Simulation summary

Compound, Space group, System, Method, Frequency below which heat is carried (50%) [cm-1], Frequency below which heat is carried (90%) [cm-1]
VMoF6, "R-3, no. 148", at T = 600 K, r²SCAN+U, 66, 207
Mg2P2Se6, "C2/m, no. 12", at T = 600 K, r²SCAN+rVV10, 41, 79